{"formula": "RbTl2CrO3", "sg": "Pnma", "xc": "PBE+U", "lattice constant a [Å]": 7.455, "lattice constant b [Å]": 7.103, "lattice constant c [Å]": 11.21}
{"formula": "Zr2NbV2Re", "sg": "C2/m", "xc": "PBE", "volume [Å³/atom]": 17.8}
{"formula": "Sr2SnZrO6", "sg": "Amm2", "case": "at p = 4 GPa", "xc": "SevenNet-l3i5 (machine-learned potential)", "volume [Å³/atom]": 14.0}
{"formula": "LaYGa2O6", "sg": "P4/mmm", "xc": "PBEsol", "energy of formation [eV/atom]": -2.59}
{"formula": "ordered W0.5Mo0.5Al5", "sg": "P312", "case": "biaxially strained by -2% in the (10-10) plane", "xc": "SevenNet-l3i5 (machine-learned potential)", "energy relative to the unstrained cell [meV/atom]": 5.893, "mean in-plane stress, positive in tension [GPa]": -3.046}
{"formula": "ScInAlN3", "sg": "P3m1", "xc": "LDA", "remark": "doubtful", "hole mass (harmonic mean over directions) [m_e]": 0.706}
{"formula": "HfTiN2", "sg": "P4/mmm", "case": "at 6 GPa", "xc": "PBEsol", "lowest optical phonon at the zone centre (negative if imaginary) [cm⁻¹]": 212.2}
{"formula": "MgZrRuIn", "sg": "P4mm", "case": "+3% axial strain along [110] at fixed cross-section", "xc": "PBE", "density of states within about 0.2 eV of the Fermi level [states/eV per atom]": 0.483, "mean Fermi velocity [10⁵ m/s]": 4.314}
{"formula": "MgFBr", "sg": "P63/mmc", "case": "under uniaxial strain of +2.4% in the [1-100] direction", "xc": "PBEsol", "mean electron mass [m_e]": 0.37}
{"formula": "TiSi3O8", "sg": "P-4m2", "case": "atomic ordering with P-4m2 symmetry", "xc": "r2SCAN", "lattice constant a [Å]": 5.377, "lattice constant c [Å]": 7.714, "density [g/cm³]": 1.937, "mean distance to the nearest neighbour [Å]": 1.625}
{"formula": "ordered InTe0.375Se0.375S0.25", "sg": "Pm", "xc": "r²SCAN+D3(BJ)", "volume [Å³/atom]": 31.2}
{"formula": "Mg4PBr5", "sg": "P-62m", "xc": "PET-OMAD-S (machine-learned potential)", "shear modulus (Hill average) [GPa]": 9.91, "Young's modulus (Hill average) [GPa]": 26.75, "elastic constant C11 [GPa]": 38.37, "elastic constant C12 [GPa]": 31.77, "elastic constant C13 [GPa]": 13.12, "elastic constant C33 [GPa]": 75.85}